Calculated properties

* BaScCuSe3 (Cmcm): PET-MAD-S 1.6 (machine-learned potential) min. optical phonon freq. at Γ (imag. as negative) 54.69 1/cm, directionally averaged lattice thermal conductivity κL at 300 K 2.405 W m-1 K-1, lattice thermal conductivity (κxx + κyy + κzz)/3 at 300 K with one isotope per element 2.429 W m-1 K-1
* monoclinic CdBi2Te2Se2 (C2): LDA min. optical phonon freq. at Γ (imag. as negative) 39.74 1/cm
* cubic MgYCuZn (F-43m), constrained to the MgScCuZn lattice: r²SCAN min. optical phonon freq. at Γ (imag. as negative) 125.3 1/cm
* rhombohedral AuAlSe2 (R-3m), constrained to the AuAlS2 lattice: r²SCAN min. optical phonon freq. at Γ (imag. as negative) 40.60 1/cm, direction-averaged optical dielectric constant 8.072, static refractive index n(0) averaged over directions 2.841, refractive index difference ne − no 0.378
* K3Ta2SbO9 (P-3m1): r²SCAN+D3(BJ)-ATM min. optical phonon freq. at Γ (imag. as negative) 160.5 1/cm, direction-averaged optical dielectric constant 4.398, static refractive index n(0) averaged over directions 2.097, refractive index difference ne − no -0.012
* monoclinic Ag2CdSiSSe3 (Cm): HSE06 min. optical phonon freq. at Γ (imag. as negative) 36.02 1/cm
* tetragonal ordered Ga0.8Al0.2P (I-4): r²SCAN min. optical phonon freq. at Γ (imag. as negative) 120.4 1/cm, directionally averaged lattice thermal conductivity κL at 300 K 57.64 W m-1 K-1, lattice thermal conductivity κ⊥ (normal to c) at 300 K 57.34 W m-1 K-1, lattice contribution to the c-axis thermal conductivity at 300 K 58.24 W m-1 K-1, lattice thermal conductivity (κxx + κyy + κzz)/3 at 300 K with one isotope per element 59.34 W m-1 K-1
* orthorhombic LiAuS (Cmcm): vdW-DF3-opt2 min. optical phonon freq. at Γ (imag. as negative) 47.44 1/cm
* orthorhombic B5N3PAs (Imm2), +1.5% shear deformation between [001] and [100]: GFN1-xTB (tight binding) min. optical phonon freq. at Γ (imag. as negative) 169.5 1/cm
* hexagonal Mg3Pd2AuGa3 (P-62m): PET-OMat-S (machine-learned potential) min. optical phonon freq. at Γ (imag. as negative) 66.00 1/cm
* L-Mg2NF, at 5 GPa: r²SCAN min. optical phonon freq. at Γ (imag. as negative) 119.5 1/cm, directionally averaged lattice thermal conductivity κL at 300 K 19.39 W m-1 K-1, lattice thermal conductivity κ⊥ (normal to c) at 300 K 22.16 W m-1 K-1, lattice contribution to the c-axis thermal conductivity at 300 K 13.86 W m-1 K-1, lattice thermal conductivity (κxx + κyy + κzz)/3 at 300 K with one isotope per element 19.88 W m-1 K-1
* orthorhombic Ti3Sn: PET-OMat-S (machine-learned potential) min. optical phonon freq. at Γ (imag. as negative) 44.25 1/cm
* CuAl2-type FeGe2, (110) biaxial strain, ε = +2.4%: PBEsol min. optical phonon freq. at Γ (imag. as negative) 125.4 1/cm
* orthorhombic AgNCO (Cmcm): r²SCAN+D3(BJ) min. optical phonon freq. at Γ (imag. as negative) 21.45 1/cm
* wurtzite CdTe (P63mc): PBEsol min. optical phonon freq. at Γ (imag. as negative) 27.02 1/cm, directionally averaged lattice thermal conductivity κL at 300 K 4.891 W m-1 K-1, lattice thermal conductivity κ⊥ (normal to c) at 300 K 4.735 W m-1 K-1, lattice contribution to the c-axis thermal conductivity at 300 K 5.202 W m-1 K-1, lattice thermal conductivity (κxx + κyy + κzz)/3 at 300 K with one isotope per element 4.965 W m-1 K-1 [measured: CdTe (F-43m): thermal conductivity 6.28 W/(m K) (lattice part); CdTe (sphalerite, F-43m): thermal conductivity 5.85 W/(m K) (300 K); CdTe (zincblende, F-43m): thermal conductivity 0.06 W/(cm K)]
* cubic TiMnRhSn (F-43m): MACE-MPA-0 (machine-learned potential) min. optical phonon freq. at Γ (imag. as negative) 171.8 1/cm